DFT results

| Crystal | Space group | System | Functional | Result |
|---|---|---|---|---|
| Br2IK | R-3m, rhombohedral | - | PBEsol | volume 48.1 Å³/atom |
| TiCoAl | Cmcm | (001) surface, 10.0 Å film | mBEEF | work function 4.18 eV |
| AgCl6CoRb2(10-10) surface | P-3m1, trigonal | 17.8 Å thick layer | HSE06 | theoretical smallest direct gap 2.748 eV |
| Al4CoCu2 | R-3m, rhombohedral | - | r2SCAN+rVV10 | density of states within about 0.2 eV of the Fermi level 0.407 states/eV per atom; spin polarisation near the Fermi level -26.06 %; largest spin moment on one atom 1.097 μB |